According to r²SCAN+U+rVV10, Fe₃Si₄O₁₂ (space group #1) (remark: the magnetic order is undecided) has a net spin moment of 0.21 μ_B/atom.
According to r²SCAN+rVV10, BiCu₃SnS₄ (space group #143) has a net spin moment of 0.00 μ_B/atom.
According to r²SCAN+U, Ru₂WO₆ (space group #150) has a net spin moment of 0.22 μ_B/atom.
At the r²SCAN+U level, CoRh3O6 (space group R-3m) shows a net spin moment of 0.00 μ_B/atom.
According to r2SCAN, CoZnB (space group #11) has a net spin moment of 0.00 μ_B/atom.
According to r²SCAN+rVV10, SnBi₂ (space group #166) has a net spin moment of 0.00 μ_B/atom.
At the r2SCAN level, MgNb₂N₄ (space group #46) shows a net spin moment of 0.00 μ_B/atom.
At the r2SCAN level, ordered W₀.₅Mo₁.₅N₃ (space group #63) shows a net spin moment of 0.00 μ_B/atom.
According to r2SCAN, SrGaO (space group #194) has a net spin moment of 0.00 μ_B/atom.
At the HSE06 level, ordered In₀.₃₇₅Al₀.₆₂₅As (space group #81) shows a net spin moment of 0.00 μ_B/atom.
At the r2SCAN level, Y₂Zn₂O₅ (space group #43) shows a net spin moment of 0.00 μ_B/atom.
At the r2SCAN level, Ni₅Mn₄Al₆Ge₃O₂₄ (space group #8) shows a net spin moment of 0.24 μ_B/atom.
At the r2SCAN level, Fe6CoPt (space group P4/mmm) shows a net spin moment of 2.40 μ_B/atom.
According to r2SCAN, ZnZrO₃ (space group #160) has a net spin moment of 0.00 μ_B/atom.
At the r2SCAN level, BaSr₂O₃ (space group #164) shows a net spin moment of 0.00 μ_B/atom.
According to r2SCAN, LaAu₃C₃ (space group #2) has a net spin moment of 0.00 μ_B/atom.